Computed values

Calculations on ordered RhSn0.5Ge0.5 in P21/c, #14 with r²SCAN yield a compression modulus of 153 GPa.

With PBEsol, we obtain for Cu5 Sn1 Y1 in Pnma, #62 a compression modulus of 123 GPa.

With r2SCAN+rVV10, we obtain for ZrBi in Cmcm a compression modulus of 93 GPa.

With r²SCAN, we obtain for NiRu2Al3 in Cmmm a compression modulus of 205 GPa.

With r²SCAN, we obtain for Fe8 Mn1 Ta3 in P3m1, #156 a compression modulus of 180 GPa.

Calculations on YbVO3 in Pnma with r²SCAN yield a compression modulus of 198 GPa.

Calculations on Co7 Ga6 Zr4 in Im-3m, #229 with r²SCAN yield a compression modulus of 138 GPa.

With r2SCAN+rVV10, we obtain for Ag3 Ga3 Hg2 Te8 in P-4, #81 a compression modulus of 48 GPa.

Calculations on Mn2 Pd3 in C2/m, #12 with r²SCAN yield a compression modulus of 139 GPa.

With r2SCAN+rVV10, we obtain for La3 Nb8 O24 in C2/m, #12 a compression modulus of 192 GPa.

With r2SCAN+rVV10, we obtain for H1 I1 Rb2 S1 in P21/m, #11 a compression modulus of 13 GPa.

With r²SCAN, we obtain for Th4Pd15Tl in P4/m a compression modulus of 146 GPa.

With r²SCAN, we obtain for Mg2 S8 Sc3 Ti1 in R-3m, #166 a compression modulus of 77 GPa.

With r²SCAN, we obtain for HfNi2Rh in P4/mmm a compression modulus of 207 GPa.

With r²SCAN, we obtain for Ga4 In2 O9 in P-3c1, #165 a compression modulus of 211 GPa.

Calculations on Co2 Ge1 Li1 in Fm-3m, #225 with r²SCAN yield a compression modulus of 131 GPa.

With r²SCAN, we obtain for C3 Ga1 Ta4 in P63/mmc, #194 a compression modulus of 254 GPa.

With r²SCAN, we obtain for B6 Fe3 Ni20 in Fm-3m, #225 a compression modulus of 242 GPa.

With r²SCAN, we obtain for Hf7 O32 Pd1 Zr8 in P1, #1 a compression modulus of 195 GPa.

Calculations on O32 Ru1 Y15 in Cm, #8 with r²SCAN yield a compression modulus of 155 GPa.

Calculations on CoNi3Ge4 in Pm with r²SCAN yield a compression modulus of 147 GPa.

Calculations on O20 Sn1 Zr9 in C2/m, #12 with r²SCAN yield a compression modulus of 212 GPa.

Calculations on Ta8Fe in R-3 with r²SCAN yield a compression modulus of 195 GPa.

Calculations on Mn1 Ni1 O4 Zn1 in Imma, #74 with r2SCAN+U yield a compression modulus of 183 GPa.